DFT results

[GGA-PBEsol] Mg5CdSSe5 [P31m, #157]: S-wave velocity of the polycrystalline material = 2.057 km/s, Θ_D (elastic) = 233.3 K
[PET-OMat-S+D3(BJ) (machine-learned potential)] Cu2AgTaSSe3 [Cm]: S-wave velocity of the polycrystalline material = 1.698 km/s, Θ_D (elastic) = 197.9 K
[PET-MAD-S 1.6 (machine-learned potential)] Cu2GaBSe2S2 [Ama2, #40]: S-wave velocity of the polycrystalline material = 2.701 km/s, Θ_D (elastic) = 343.6 K
[r2SCAN meta-GGA] intermetallic Nb2Mn3Al [P63/mmc, #194]: S-wave velocity of the polycrystalline material = 3.173 km/s, Θ_D (elastic) = 430.8 K
[MACE-MPA-0 (machine-learned potential)] Pt6Al7InSi (platinum aluminum indium silicide) [P1, #1]: S-wave velocity of the polycrystalline material = 2.376 km/s, Θ_D (elastic) = 311.8 K
[r2SCAN meta-GGA] V10CuAu [C2/m]: S-wave velocity of the polycrystalline material = 3.002 km/s, Θ_D (elastic) = 422.1 K
[GGA-PBEsol] intermetallic CoNi4Cu [P4/mmm, #123]: S-wave velocity of the polycrystalline material = 3.270 km/s, Θ_D (elastic) = 496.6 K
[GGA-PBEsol] LaTl5Te4 (lanthanum thallium telluride) [C2/m, #12]: S-wave velocity of the polycrystalline material = 0.915 km/s, Θ_D (elastic) = 93.47 K
[PET-OMat-S (machine-learned potential)] AgInTeSe [Pc]: S-wave velocity of the polycrystalline material = 1.537 km/s, Θ_D (elastic) = 162.1 K
[PET-OMAD-S (machine-learned potential)] Zr4Pt2Pd2Al3Ga [Imm2, #44]: S-wave velocity of the polycrystalline material = 2.247 km/s, Θ_D (elastic) = 293.4 K
[EAM (force field)] Co2NiPt3Cu8 [C2]: S-wave velocity of the polycrystalline material = 2.082 km/s, Θ_D (elastic) = 306.5 K
[r2SCAN meta-GGA] Mg2Hg4SeS5 [P1, #1]: S-wave velocity of the polycrystalline material = 1.641 km/s, Θ_D (elastic) = 187.4 K
[PET-OMat-S (machine-learned potential)] intermetallic LaLu3Co2Sn5 [Cm, #8]: S-wave velocity of the polycrystalline material = 2.097 km/s, Θ_D (elastic) = 242.7 K
[SevenNet-l3i5 (machine-learned potential)] Cs2K2CdAsP [R3m, #160]: S-wave velocity of the polycrystalline material = 1.324 km/s, Θ_D (elastic) = 125.5 K
[MACE-MPA-0+D3(BJ) (machine-learned potential)] Be2Ge2PSbAs2 [C2, #5]: S-wave velocity of the polycrystalline material = 2.797 km/s, Θ_D (elastic) = 342.5 K
[GGA-PBEsol] Rh3Ni [Pmmm]: S-wave velocity of the polycrystalline material = 3.461 km/s, Θ_D (elastic) = 490.8 K
[PET-OMat-S (machine-learned potential)] Zn4Hg4SeSTe6 [Cm]: S-wave velocity of the polycrystalline material = 1.585 km/s, Θ_D (elastic) = 168.0 K
[SevenNet-0 (machine-learned potential)] intermetallic ZrTiFe4Zn40 [F-43m, #216]: S-wave velocity of the polycrystalline material = 1.831 km/s, Θ_D (elastic) = 251.8 K
[MACE-MPA-0+D3(BJ) (machine-learned potential)] Bi3SbGe2O10 [P1, #1]: S-wave velocity of the polycrystalline material = 2.321 km/s, Θ_D (elastic) = 313.0 K
[PET-OMat-S (machine-learned potential)] SrPdIn2Ga2 [Cmc21]: S-wave velocity of the polycrystalline material = 1.784 km/s, Θ_D (elastic) = 208.3 K
[GGA-PBEsol] K3NbO2S2 [Fmm2, #42]: S-wave velocity of the polycrystalline material = 1.917 km/s, Θ_D (elastic) = 213.0 K
[CHGNet 0.3.0 (machine-learned potential)] W4AlIn3O16 (tungsten aluminum indium oxide) [P-1, #2]: S-wave velocity of the polycrystalline material = 2.574 km/s, Θ_D (elastic) = 374.0 K
[SevenNet-0 (machine-learned potential)] Mg2MnCdS2Te2 [Cm]: S-wave velocity of the polycrystalline material = 1.752 km/s, Θ_D (elastic) = 192.7 K
[MACE-MPA-0 (machine-learned potential)] Co10MoWSi8 [I4/mmm]: S-wave velocity of the polycrystalline material = 3.411 km/s, Θ_D (elastic) = 513.5 K
[r2SCAN meta-GGA] Lu2Sc4Al2N (lutetium scandium aluminum nitride) [I4/mmm, #139]: S-wave velocity of the polycrystalline material = 3.151 km/s, Θ_D (elastic) = 380.7 K
[r2SCAN meta-GGA] ZrTiAg8 [C2/m]: S-wave velocity of the polycrystalline material = 1.891 km/s, Θ_D (elastic) = 243.8 K
[Stillinger-Weber (force field)] Cd2Zn2TeS3 [Cm, #8]: S-wave velocity of the polycrystalline material = 2.573 km/s, Θ_D (elastic) = 295.1 K
[BLYP] ZrSnSiGeO8 [I-4m2, #119]: S-wave velocity of the polycrystalline material = 3.757 km/s, Θ_D (elastic) = 542.8 K
[GGA-PBEsol] MnFe2PdNi2 [P4/mmm]: S-wave velocity of the polycrystalline material = 3.061 km/s, Θ_D (elastic) = 445.8 K
[r2SCAN meta-GGA] SrSnS2 (strontium tin sulfide) [P21/m, #11]: S-wave velocity of the polycrystalline material = 2.225 km/s, Θ_D (elastic) = 247.0 K
[PET-MAD-S 1.6 (machine-learned potential)] Ca2Pd2Sn3Ge (calcium palladium tin germanide) [Cm, #8]: S-wave velocity of the polycrystalline material = 2.011 km/s, Θ_D (elastic) = 238.7 K
[PET-OMAD-S (machine-learned potential)] Hf2NbWC3 (hafnium niobium tungsten carbide) [P-1, #2]: S-wave velocity of the polycrystalline material = 3.532 km/s, Θ_D (elastic) = 497.8 K